First-principles data

Within DFT-LDA, Y5Ru4Ni (P4/mmm) is found to have a density of states within about 0.2 eV of the Fermi level of 0.628 states/eV per atom.
Within HSE06 hybrid DFT, MoFe2Pt3 (P4/mmm) is found to have a density of states within about 0.2 eV of the Fermi level of 0.419 states/eV per atom, a spin polarisation near the Fermi level of -23.73 % and a largest spin moment on one atom of 3.470 μB.
The (110) surface of Y3Cu4Si2 (C2/m) (7.6 Å film) was studied in DFT (PBEsol), where its density of states within about 0.2 eV of the Fermi level equals 0.633 states/eV per atom.
Within r2SCAN meta-GGA, ScPdCu (Cmcm) is found to have a density of states within about 0.2 eV of the Fermi level of 0.677 states/eV per atom.
The (010) surface of Ta2NbAsP2 (Amm2) (10.0 Å film) was studied in r2SCAN meta-GGA, where its density of states within about 0.2 eV of the Fermi level equals 0.267 states/eV per atom.
The (010) surface of ZrWMoN2 (Cc) (5.2 Å film) was studied in TM, where its density of states within about 0.2 eV of the Fermi level equals 0.498 states/eV per atom.
RhPt2Ge4 (C2/m) was studied in r2SCAN meta-GGA, where its density of states within about 0.2 eV of the Fermi level equals 0.235 states/eV per atom.
MnS2 (P63mc) was studied in rev-vdW-DF2, where its density of states within about 0.2 eV of the Fermi level equals 0.501 states/eV per atom, its spin polarisation near the Fermi level equals -12.75 % and its largest spin moment on one atom equals 2.745 μB. When MnS2 (pyrite, Pa-3) is measured, the ordered moment is 5 μB (for Mn).
Within DFT (PBEsol), the (10-10) surface of Rh3Sn (P63/mmc) (9.6 Å film) is found to have a density of states within about 0.2 eV of the Fermi level of 0.938 states/eV per atom.
Rh2AgGa2(100) (P4/mbm) (film 14.2 angstroms in thickness) was studied in HSE06 hybrid DFT, where its density of states within about 0.2 eV of the Fermi level equals 0.301 states/eV per atom.
Pt8Ag(10-10) (P-31m) (film 8.3 angstroms in thickness) was studied in HSE06 hybrid DFT, where its density of states within about 0.2 eV of the Fermi level equals 1.004 states/eV per atom.
Within mTASK, V2GaC (R3m) is found to have a density of states within about 0.2 eV of the Fermi level of 0.506 states/eV per atom and a mean Fermi velocity of 3.477 10⁵ m/s.
Within DFT-LDA, LaCoC2 (Amm2) is found to have a density of states within about 0.2 eV of the Fermi level of 0.395 states/eV per atom and a mean Fermi velocity of 1.923 10⁵ m/s.
Within OFR2, SrAuSn2 (Cmcm) (remark: doubtful) is found to have a density of states within about 0.2 eV of the Fermi level of 0.311 states/eV per atom.
Within DFT (PBEsol), FePt4(110) (I4/m) (film 8.7 angstroms in thickness) is found to have a density of states within about 0.2 eV of the Fermi level of 1.327 states/eV per atom, a spin polarisation near the Fermi level of -8.03 % and a largest spin moment on one atom of 3.165 μB.
Within TM, NbNi2Al3(110) (P4/mmm) (film 4.0 angstroms in thickness) is found to have a density of states within about 0.2 eV of the Fermi level of 0.595 states/eV per atom.